* Rh [Fm-3m], free-standing 1.21 nm thick (110) film, 9 atomic layers, with 9.8 Cl atoms/nm² adsorbed in an ordered layer on the top face: r2SCAN (remark: magnetic here, unlike the bulk, perhaps spuriously) relaxed interlayer spacing d_1,2 (layers numbered from the top) 1.365 Å, relaxed interlayer spacing d_2,3 (layers numbered from the top) 1.317 Å, relaxed interlayer spacing d_3,4 (layers numbered from the top) 1.349 Å
* amorphous SiO<sub>2</sub> bearing 4.1 Si-CH<sub>3</sub> per nm², with adsorbed HF, intact molecule, surface coverage 0.69 nm^-2: r²SCAN+rVV10 (remark: one small patch, and a learned potential made the glass) net atoms-in-molecules (Bader) charge on the adsorbate -0.04 e, vacuum level shift upon adsorption 0.10 eV
* Si<sub>0.5</sub>Ge<sub>0.5</sub>(100)-(2×1) slab with every dimer atom bonded to a single H, etch step Cl2(g) → Cl (on a further Ge) + Cl (on a further Si), with the surface's Si-Ge parted (the first reaction of Cl2 near the Si-Ge dimer bond of (*Ge)2(*GeH)SiH), initial bond lengths at one Ge site: Ge–H 1.54 Å, Ge–Si 2.40, 2.41, 2.44 Å, cell area 1.22 nm²: RPBE//r²SCAN+rVV10 (remark: not checked against measurements; one random arrangement of the alloy) adsorption energy E<sub>ads</sub> prior to reaction, with negative values for exothermic adsorption 0.10 eV, E(product) − E(separated reactants) -2.41 eV
* tetragonal BaNi2As2 [I4/mmm], r2SCAN structure: HSE06 + Boltzmann transport with a constant mean free path (remark: the same calculation in r2SCAN missed its lab check; so anisotropic that a polycrystal's value can lie far from the mean) 1/(e·abs(mean R<sub>H</sub>)) at 295 K 18.3 ×10²² cm⁻³, μ<sub>Hall</sub>/ℓ (T = 295 K, MFP ℓ in nm) 0.276 cm2/V·s